{"compound": "GaPtSc", "space_group": "Pnma", "method": "r²SCAN", "remark": "not checked against measurements", "SF,open/SF,total [%]": 88, "closed hole pockets, proportion of FS area [%]": 12}